{"formula": "single adsorbed Mo atom on Mo(110) surface-alloyed with W to 25% of the top layer", "xc": "PBEsol", "remark": "not checked against measurements; the added element's arrangement is assumed", "hopping diffusion barrier in the easiest direction [eV]": 0.670}
{"formula": "the gas-phase ion-pair formation e⁻ + VO2Br → VO2⁺ + Br⁻ + e⁻", "xc": "ωB97M-V//ωB97X-D3(BJ)", "remark": "not checked against measurements", "thermochemical threshold energy at 0 K [eV]": 8.92}
{"formula": "gaseous RuO", "case": "name: ruthenium monoxide", "xc": "binary-encounter-Bethe (BEB) theory on Hartree-Fock orbitals with an ωB97M-V threshold", "remark": "not checked against measurements; Hartree-Fock's electronic state may differ from DFT's", "peak total electron-impact ionization cross section [Å²]": 6.89, "electron energy at the peak of the ionization cross section [eV]": 82}
{"formula": "amorphous InGaZnO4 of low density (4.75 g/cm³)", "case": "metal with a share of the trapped electrons at an O vacancy holding one H (charge -1; with two electrons trapped on metals)", "xc": "r2SCAN ΔSCF", "remark": "not checked against measurements; a learned potential made the glass; without the cell's charged background, about 0.2 eV higher per unit of positive charge; some sites may ionize in a larger cell; some sites aren't minima in HSE06; most sites are probably less stable than at charge +1", "core-level Ga 2p binding-energy shift (relative to its element's mean in the defect-free film, mean over 5 sites where that is Ga) [eV]": -0.66, "core-level Ga 2p binding-energy shift (relative to its element's mean in the defect-free film, lowest of 5 sites where that is Ga) [eV]": -0.99, "core-level Ga 2p binding-energy shift (relative to its element's mean in the defect-free film, highest of 5 sites where that is Ga) [eV]": -0.03}